* HfO2/SiO2 on Si(001), Hf atom (bonded to 5 O at 1.89 to 2.20 Å; 2.8 Å into the amorphous HfO2 from the SiO2/HfO2 interface nearest the channel's lower face) in a stack: DFT-HSE06 (remark: one small model of the interface) IAO atomic charge of hafnium in the electronic ground state 1.59 e